{"compound": "aqueous reaction Si(CH3)3(OSi(OH)3) + H3PO4 → Si(CH3)3(OP(O)(OH)2) + Si(OH)4", "system": "undissociated solutes at 1 mol L⁻¹ in pure water, no explicit solvent molecules", "method": "LC-ωPBE-D3(BJ)/SMD//B3LYP-D4", "remark": "checked against only a few measurements", "Gibbs free energy of reaction at 25 °C [kJ mol⁻¹]": -5.2}
{"compound": "Li2AuGa", "space_group": "F-43m", "method": "DFT (r2SCAN)", "remark": "not checked against measurements", "contribution of open sheets to the total Fermi surface area [%]": 87, "Sh,closed/SFS (area ratio, closed hole pockets to total Fermi surface) [%]": 12}
{"compound": "silicon nitride (Si3N4)", "system": "N primary knock-on atom (PKA), beta-Si3N4 lattice, 182 atoms, 0 K, site with 3 Si nearest neighbours and on no triad axis, knock-on direction ca. 3° off [11-20], at 60° to an outgoing bond vector, extrapolating to pass 1.4 Å from an N site after 2.5 Å, single run at recoil energy 24.8 eV", "method": "HSE06 on r²SCAN geometries", "remark": "not checked against measurements", "highest potential energy of any trajectory frame, referenced to the ideal crystal [eV]": 20.49}
{"compound": "O3 adsorbate on a clean wurtzite ZnO(10-10) slab", "system": "undissociated, 0.75 molecules/nm²", "method": "r²SCAN+rVV10", "remark": "the gap nearly closes, so it's sensitive to the cell and method", "adsorbate net charge from Bader analysis [e]": -0.70, "ΔE_vac on adsorption [eV]": 0.47, "modulus of the adsorbate's Hirshfeld-projected spin magnetic moment [μB]": 0.87}
{"compound": "θ-aluminum oxide", "system": "vacancy on the Al sublattice (V_Al), lowest formation energy configuration for each q", "method": "DFT (r2SCAN)", "remark": "a doubtful state; not checked against measurements", "relaxation volume (charge state -3, electron reservoir at the VBM) [Å³]": -0.7, "relaxation volume ΔV_rel of the -3 charge state, Fermi energy at the conduction band edge [Å³]": -22.3, "strain derivative of the defect formation energy, dE_f/dε, for biaxial tension in the (001) plane, q = -3, EF at the VBM [meV/%]": 205, "∂E_form/∂ε for [100] uniaxial loading with free lateral relaxation, tensile strain positive, charge -3, Fermi energy at the VBM [meV/%]": -33}
{"compound": "gaseous As(OH)2", "system": "name: dihydroxoarsenic", "method": "binary-encounter-Bethe (BEB) theory on Hartree-Fock orbitals with an ωB97M-V threshold", "remark": "not checked against measurements", "total electron impact ionisation cross-section at 8 eV [Å²]": 0.0280, "total electron impact ionisation cross-section at 10 eV [Å²]": 0.306, "total electron impact ionisation cross-section at 12 eV [Å²]": 0.559, "total electron impact ionisation cross-section at 15 eV [Å²]": 1.11, "total electron impact ionisation cross-section at 20 eV [Å²]": 2.44, "total electron impact ionisation cross-section at 30 eV [Å²]": 4.55}
{"compound": "gaseous HfMeF3", "system": "name: trifluoro(methyl)hafnium", "method": "ωB97X-D3(BJ)", "hafnium–carbon distance [Å]": 2.202, "center-to-ligand Hf-F separation [Å]": 1.908, "minimum C-Hf-F angle [degrees]": 106, "largest ∠C–Hf–F [degrees]": 107, "bond angle ∠(F–Hf–F) [degrees]": 112}
{"compound": "the reaction Ti(CH3)* → Ti* + CH3* on Si-terminated C49-TiSi2(021) (axes a < c < b)", "method": "optB88-vdW//rev-vdW-DF2", "remark": "this method puts whole depositions too far uphill", "ΔE_rxn (species adsorbed separately) [eV]": -0.32}
{"compound": "CH3C(O)2CHC(CH3)O + O → CH3C(O)2CHC(CH2)O + OH reaction with all species adsorbed on Ru(10-15)", "method": "optB88-vdW//rev-vdW-DF2", "remark": "not checked against measurements", "ΔE_rxn (species adsorbed separately) [eV]": -0.26}
{"compound": "Ta", "space_group": "Im-3m", "system": "Cl migration by the interstitial mechanism", "method": "PBEsol + harmonic transition-state theory on rescaled r²SCAN geometries and vibrations", "remark": "not checked against measurements; most of the impurity would be trapped at vacancies, so a measured diffusivity would be lower", "log₁₀ D (D in m²/s) at 100 °C": -21.3, "log₁₀ D (D in m²/s) at 400 °C": -14.9, "log₁₀ D (D in m²/s) at 800 °C": -11.9, "Arrhenius activation energy Ea of diffusion at 400 °C [eV]": 1.07, "base-10 logarithm of the Arrhenius prefactor for diffusion in m²/s at 400 °C": -6.8}
{"compound": "HfSiO4", "space_group": "I41/amd", "system": "N on O's site, in its lowest form at each charge", "method": "DFT (r2SCAN)", "remark": "not checked against measurements", "minimum eigenvalue of the elastic dipole tensor P(q = -1), electron chemical potential at the VBM (positive for a defect that expands the host) [eV]": 3.4, "P2 (principal elastic dipole components ordered P1 ≤ P2 ≤ P3, positive = expansive), q = -1, EF = E_VBM [eV]": 4.1, "largest elastic dipole eigenvalue at charge -1, Fermi energy at the valence-band maximum (positive if the lattice expands) [eV]": 7.4}
{"compound": "clean Cu(111)", "system": "reaction SiMe3(NMe2) → SiMe3* + NMe2* (dissociative adsorption), 0.88 nm² simulation cell", "method": "r²SCAN+rVV10", "QTAIM (Bader) charge of the reacting Cu atom at the transition state [e]": 0.21, "QTAIM (Bader) charge of the reacting Si atom at the transition state [e]": 2.33, "QTAIM (Bader) charge of the reacting N atom at the transition state [e]": -1.10}